| compound | space group | case | functional | surface energy [J m⁻²] |
|---|---|---|---|---|
| Ag5Sn | C2/m | (010) surface, 8.8 Å film | GGA-PBEsol | 1.05 |